DFT results

Crystal & Space group & Method & Heat of formation [eV/atom] \\
\hline
Ca₂EuPbO & No. 123 & r2SCAN+rVV10 & -1.75 \\